RPBE on rescaled r²SCAN geometries run on TaN [Fm-3m, cubic], isolated 0.47 nm thick (110) slab, thickness of 3 atomic planes (remark: functionals differ widely on its moments) finished: electronic density of states at the Fermi energy, N(EF) = 0.577 states/(eV atom)
HSE06 on r²SCAN+rVV10 geometries run on monoclinic (P21/c) Hf0.75Zr0.25O2 with Gd on 12.5% of the cation sites and compensating vacancies on 3.12% of the O sites, stress-free, one quasi-random Hf21Zr7Gd4O62 cell (remark: not checked against measurements; 4f levels left out) finished: ΔE_HOMO relative to the polar Pca2_1 phase, aligned at the anions = -0.02 eV, ΔEC relative to the polar Pca21 phase (aligned at the anions) = -0.21 eV